- MgMn3Pd4 (Fmmm): r²SCAN 3d-projected electron count per Mn site in the occupied bands 5.4, occupied Mn 3d band centre relative to EF -3.80 eV, 4d-projected electron count per Pd site in the occupied bands 9.5, occupied Pd 4d band centre relative to EF -3.70 eV
- LaCo₂Ge₂ (I4/mmm, #139): r²SCAN 4s-projected electron count per Ge site in the occupied bands 1.4, occupied Ge 4s band centre relative to EF -9.07 eV, 4p-projected electron count per Ge site in the occupied bands 3.0, occupied Ge 4p band centre relative to EF -3.20 eV
- TlGeAsTe₃ (P2₁/m, #11): r2SCAN+rVV10 4p-projected electron count per Ge site in the occupied bands 2.3, centre of gravity of the occupied Ge 4p states with respect to the top of the valence band -3.84 eV, 4s-projected electron count per As site in the occupied bands 1.9, centre of gravity of the occupied As 4s states with respect to the top of the valence band -10.72 eV, 4p-projected electron count per As site in the occupied bands 3.0, centre of gravity of the occupied As 4p states with respect to the top of the valence band -4.43 eV
- Sc₂CoCuC (P4/mmm, #123): r²SCAN 2p-projected electron count per C site in the occupied bands 3.5, occupied C 2p band centre relative to EF -3.93 eV